Compound	Space group	Method	Calculated band gap [eV]
trigonal ordered In0.25Al0.75Sb	P3m1, #156	DSH	1.2